* NaCl-type BaSe, (110) surface, film 6.9 angstroms in thickness: DFT (PBE) electron affinity 2.47 eV; vs experiment: BaSe (cubic, Fm-3m): electron affinity 0.95 eV (298 K)
* In2AlAs3 (I-4m2), (100) surface, 4.3 Å film: DFT-LDA electron affinity 3.95 eV
* WMoSe4 (Pmma), nanosheet, layer number N = 1: DFT-LDA electron affinity 3.95 eV
* InAl3As4 (Cm), (010) surface, 10.2 Å film: DFT (PBEsol) electron affinity 4.49 eV